Crystal & Case & Method & Remark & Average initial-state O 1s core-level binding energy shift relative to the same atoms in the defect-free structure [eV] \\
\hline
amorphous GaZnO_x (Ga/Zn = 1/5) & 12 non-hydroxyl O atoms (those within 4 Å of the defect) at interstitial H (charge +1; as a hydroxyl; nearest metals Zn at 2.4 Å, Zn at 2.4 Å, Zn at 2.5 Å, Zn at 2.6 Å and Zn at 2.8 Å) & DFT (r2SCAN) & not checked against measurements; a learned potential made the glass; includes a lasting rearrangement of the glass; without the cell's charged background, about 0.2 eV higher per unit of positive charge & -0.10 \\
amorphous Ga-Zn oxide (Ga:Zn = 1:2) & 12 non-hydroxyl O atoms (those within 4 Å of the defect) at interstitial H (charge +1; as a hydroxyl; nearest metals Ga at 2.5 Å, Zn at 2.6 Å, Zn at 2.7 Å, Ga at 2.8 Å and Zn at 3.0 Å) & DFT (r2SCAN) & not checked against measurements; a learned potential made the glass; includes a lasting rearrangement of the glass; without the cell's charged background, about 0.2 eV higher per unit of positive charge & 0.04 \\